DFT results

crystal & space group & theory & remark & energy of mixing from Sb2SSeTe and Bi2SSeTe in the C2/m structure [meV/atom] \\
\hline
BiSbSSeTe & C2/m & r2SCAN+rVV10 & doubtful: it includes the strain energy of another functional's geometry & -7.357 \\